Simulation summary

pristine W(110), inhibitor layer of p-toluidine (bound by toluidine → C7H8N* + ½ H2), 1.48 nm² cell; rev-vdW-DF2//r2SCAN+rVV10 (remark: r2SCAN+rVV10 missed its lab check on layers' densities and losses); reaction energy per additional molecule on increasing the coverage from 0 to 0.7 nm⁻² -3.09 eV; reaction energy per additional molecule on increasing the coverage from 0.7 to 1.3 nm⁻² -2.96 eV; reaction energy per additional molecule on increasing the coverage from 1.3 to 2 nm⁻² -1.73 eV; reaction energy per additional molecule on increasing the coverage from 2 to 2.7 nm⁻² 0.98 eV
bare Ru(0001), ordered monolayer of the thiol C11H24S (R-SH → RS* + ½ H2, R = undecyl); optB88-vdW on rev-vdW-DF2 geometries (remark: not checked against measurements; a small difference, which magnifies errors); grafting energy per additional molecule between grafting densities of 3.97 and 4.54 nm⁻² (negative = favourable) -3.1 eV; grafting energy per additional molecule between grafting densities of 4.54 and 5.29 nm⁻² (negative = favourable) -3.0 eV
a-TiO2 with a surface OH coverage of 4.1 per nm², inhibitor layer of acetic acid (bound by AcOH + OH* → C2H3O2* + H2O), 1.46 nm² cell; HSE06-D3(BJ)//r2SCAN+rVV10 (remark: r2SCAN+rVV10 missed its lab check on layers' densities and losses; one patch of a glass that a learned potential made); reaction energy per additional molecule on increasing the coverage from 0 to 0.7 nm⁻² -0.73 eV; reaction energy per additional molecule on increasing the coverage from 0.7 to 1.4 nm⁻² -0.33 eV; reaction energy per additional molecule on increasing the coverage from 1.4 to 2 nm⁻² -0.12 eV; reaction energy per additional molecule on increasing the coverage from 2 to 2.7 nm⁻² -0.16 eV; reaction energy per additional molecule on increasing the coverage from 2.7 to 3.4 nm⁻² -0.06 eV; reaction energy per additional molecule on increasing the coverage from 3.4 to 4.1 nm⁻² 0.10 eV
bare Cu2O(111), ordered monolayer of the phosphonic acid C12H24F3O3P (R-PO(OH)2 → RPO3H* + H*, R = 12,12,12-trifluorododecyl, H* on a surface anion); r2SCAN+rVV10 on rev-vdW-DF2 geometries (remark: not checked against measurements; a non-stoichiometric surface may be more stable; a small difference, which magnifies errors; at one density or more, includes a rearrangement of the surface; at one density or more, a proton has passed between the heads, so the equation gives their average form); grafting energy per additional molecule between grafting densities of 2.15 and 3.23 nm⁻² (negative = favourable) -3.0 eV
clean TiN(100), inhibitor layer of 1-octanethiol (bound by OctSH → C8H17S* + ½ H2), 1.78 nm² cell; optB88-vdW//r2SCAN+rVV10 (remark: r2SCAN+rVV10 missed its lab check on layers' densities and losses); reaction energy per additional molecule on increasing the coverage from 0 to 0.6 nm⁻² -1.97 eV; reaction energy per additional molecule on increasing the coverage from 0.6 to 1.1 nm⁻² -2.27 eV; reaction energy per additional molecule on increasing the coverage from 1.1 to 1.7 nm⁻² -2.19 eV; reaction energy per additional molecule on increasing the coverage from 1.7 to 2.2 nm⁻² -1.76 eV; reaction energy per additional molecule on increasing the coverage from 2.2 to 3.4 nm⁻² -2.14 eV; reaction energy per additional molecule on increasing the coverage from 3.4 to 3.9 nm⁻² -1.36 eV
amorphous Si3N4 with 4.3 NH2 and 4.3 NH per nm², inhibitor layer of iodoethane (bound by EtI + H* → C2H5* + HI), 1.16 nm² cell; optB88-vdW//r2SCAN+rVV10 (remark: r2SCAN+rVV10 missed its lab check on layers' densities and losses; one patch of a glass that a learned potential made; the full layer is unfavourable at 200 °C and 100 Pa; the slab has a lower form; this layer may not form); reaction energy per additional molecule on increasing the coverage from 4.3 to 5.2 nm⁻² 0.40 eV; reaction energy per additional molecule on increasing the coverage from 5.2 to 6 nm⁻² 0.70 eV
bare (001)-oriented monoclinic HfO2 surface, ordered monolayer of the phosphonic acid C12H11O3P (R-PO(OH)2 → RPO3H* + H*, R = biphenyl-4-yl, H* on a surface anion); rev-vdW-DF2 (remark: not checked against measurements; a small difference, which magnifies errors; at one density or more, includes a rearrangement of the surface; at one density or more, protons moved, so the layer isn't quite the equation's product); grafting energy per additional molecule between grafting densities of 2.53 and 3.79 nm⁻² (negative = favourable) -3.6 eV
a-Si2N2O with mixed termination (1.7 NH2 + 3.4 OH + 3.4 NH per nm²), inhibitor layer of (dimethylamino)trimethylsilane (bound by SiMe3(NMe2) + H* → SiC3H9* + C2H7N), 1.18 nm² cell; HSE06-D3(BJ)//r2SCAN+rVV10 (remark: r2SCAN+rVV10 missed its lab check on layers' densities and losses; one patch of a glass that a learned potential made; the slab has a lower form); reaction energy per additional molecule on increasing the coverage from 0 to 0.8 nm⁻² -1.07 eV; reaction energy per additional molecule on increasing the coverage from 0.8 to 1.7 nm⁻² -0.96 eV; reaction energy per additional molecule on increasing the coverage from 1.7 to 2.5 nm⁻² -0.52 eV; reaction energy per additional molecule on increasing the coverage from 2.5 to 3.4 nm⁻² 0.10 eV
a-Al2O3 with a surface OH coverage of 7.2 per nm², inhibitor layer of (dimethylamino)trimethylsilane (bound by SiMe3(NMe2) + H* → SiC3H9* + C2H7N), 1.11 nm² cell; ωB97M-V//r2SCAN+rVV10 (remark: r2SCAN+rVV10 missed its lab check on layers' densities and losses; one patch of a glass that a learned potential made; the slab has a lower form); reaction energy per additional molecule on increasing the coverage from 0 to 0.9 nm⁻² -1.12 eV; reaction energy per additional molecule on increasing the coverage from 0.9 to 1.8 nm⁻² -1.16 eV; reaction energy per additional molecule on increasing the coverage from 1.8 to 2.7 nm⁻² -1.02 eV; reaction energy per additional molecule on increasing the coverage from 2.7 to 3.6 nm⁻² -0.47 eV
SiOCH, modeled as methylated amorphous SiO2 with 2.8 Si-CH3 and 1.4 OH per nm², inhibitor layer of methanesulfonic acid (bound by MeSO3H + OH* → CH3SO3* + H2O), 1.45 nm² cell; r2SCAN+rVV10 (remark: this method missed its lab check on layers' densities and losses; another form might fill its gaps; one patch of a glass that a learned potential made; the slab may have a lower form); reaction energy per additional molecule on increasing the coverage from 0 to 0.7 nm⁻² -0.25 eV; reaction energy per additional molecule on increasing the coverage from 0.7 to 1.4 nm⁻² 0.91 eV
pristine Mo(110), inhibitor layer of methoxytrimethylsilane (bound by SiMe3(OMe) → SiC4H11O* + ½ H2), 1.54 nm² cell; rev-vdW-DF2//r2SCAN+rVV10 (remark: r2SCAN+rVV10 missed its lab check on layers' densities and losses; its electronic state is in doubt); reaction energy per additional molecule on increasing the coverage from 2.6 to 3.3 nm⁻² 0.82 eV
pristine Cu(111), inhibitor layer of (diethylamino)trimethylsilane (bound by SiMe3(NEt2) → SiC7H18N* + ½ H2), 1.48 nm² cell; r2SCAN+rVV10 (remark: this method missed its lab check on layers' densities and losses; this layer may not form); reaction energy per additional molecule on increasing the coverage from 0 to 0.7 nm⁻² -0.14 eV
bare (001)-oriented monoclinic WO3 surface, ordered monolayer of the amine C12H27N (R-NH2 → RNH2*, R = dodecyl); rev-vdW-DF2 (remark: not checked against measurements; a small difference, which magnifies errors); grafting energy per additional molecule between grafting densities of 1.84 and 3.69 nm⁻² (negative = favourable) -2.5 eV
clean silver (111) surface, ordered monolayer of the thiol C4H10S (R-SH → RS* + ½ H2, R = butyl); BEEF-vdW on rev-vdW-DF2 geometries (remark: not checked against measurements; without the metal adatoms that real thiolates bind; a small difference, which magnifies errors); grafting energy per additional molecule between grafting densities of 3.97 and 4.63 nm⁻² (negative = favourable) 0.0 eV; grafting energy per additional molecule between grafting densities of 4.63 and 5.56 nm⁻² (negative = favourable) -0.5 eV
bare Co(0001), ordered monolayer of the phosphonic acid C11H23O3P (R-PO(OH)2 → RPO3H* + ½ H2, R = undec-10-enyl); rev-vdW-DF2 (remark: not checked against measurements; a small difference, which magnifies errors); grafting energy per additional molecule between grafting densities of 3.17 and 3.81 nm⁻² (negative = favourable) -2.3 eV; grafting energy per additional molecule between grafting densities of 3.81 and 4.76 nm⁻² (negative = favourable) -2.9 eV